crystal, functional, energy relative to the composition-weighted average of BaBiO3 and BaSbO3 in their R-3 forms [meV per atom]
rhombohedral double perovskite Ba2BiSbO6, DFT (r2SCAN), -141.6